1. antifluorite lithium oxide, +2% biaxial strain in the (111) plane: rigid-ion Morse (force field) minimum optical phonon frequency ω_min at the Γ point (imaginary modes negative) 452.0 1/cm
2. Al4Cu3Pt (P4/mmm, no. 123): PET-MAD-S 1.6 (machine-learned potential) minimum optical phonon frequency ω_min at the Γ point (imaginary modes negative) 76.60 1/cm